Ba4 Sn1 Te5 in No. 79 by r²SCAN and r²SCAN+rVV10 -> static dielectric constant 22.1
rambergite (MnS) by r²SCAN and HSE06 -> static dielectric constant 7.6; vs expt.: static permittivity 8.2 (γ)
Hg1 S2 Zn1 in No. 31 by r2SCAN -> static dielectric constant 13.6
N2 O6 Sr1 in No. 205 by r2SCAN -> static dielectric constant 5.6; vs expt.: static permittivity 5.3 (cubic, single crystal)
Nb3 O24 P6 Sc1 in No. 146 by r2SCAN -> static dielectric constant 11.0
zircon-type EuCrO4 by PBEsol+U -> static dielectric constant 8.4
Co1 Cs2 F6 K1 in No. 71 by r²SCAN+U and HSE06 -> static dielectric constant 6.9
As4 Cd1 Mg1 Sn2 in No. 82 by r²SCAN and r²SCAN+rVV10 -> static dielectric constant 13.9
Mg3 O24 P6 V4 in No. 2 by r²SCAN+U and HSE06 -> static dielectric constant 8.2
monoclinic double perovskite Sr2InNbO6 by r2SCAN -> static dielectric constant 24.8; vs expt.: Sr2InNbO6 (phase not stated): static permittivity 26 (ceramic, microwave frequency)
Sr2CaAs2 in Ibam by r²SCAN and r²SCAN+rVV10 -> static dielectric constant 19.5
As1 Bi1 Ca2 O6 in No. 36 by r2SCAN -> static dielectric constant 11.7
Al1 Cu1 S1 Te1 in No. 24 by r2SCAN -> static dielectric constant 9.4
rhombohedral SbI3 by r²SCAN and r²SCAN+rVV10 -> static dielectric constant 16.7; vs expt.: static permittivity 9.1 (at 375 MHz)
Bi1 Cu2 Ga1 Se4 in No. 121 by r²SCAN and r²SCAN+rVV10 -> static dielectric constant 15.6
Ba1 O3 Se1 in No. 11 by r2SCAN -> static dielectric constant 9.3
Sr2InSbO6 in P21/c by r2SCAN -> static dielectric constant 15.3; vs expt.: Sr2InSbO6 (cubic): static permittivity 11 (at 1 MHz)
Al1 S5 Sc1 Sr2 in No. 36 by r2SCAN -> static dielectric constant 13.0
Cu1 O3 Y1 in No. 62 by r2SCAN -> static dielectric constant 16.9
Bi1 La3 O4 Se3 in No. 38 by r2SCAN -> static dielectric constant 49.9
Al2 Mg1 O4 in No. 156 by r2SCAN -> static dielectric constant 8.1; vs expt.: Al2 Mg1 O4 (spinel, Fd-3m): static permittivity 8.6
perovskite BaHfS3 by r2SCAN -> static dielectric constant 48.5
Al1 F6 Fe1 in No. 148 by r²SCAN+U and HSE06 -> static dielectric constant 6.3
CaLaCrMoO6 in Pc by r²SCAN+U and HSE06 -> static dielectric constant 21.2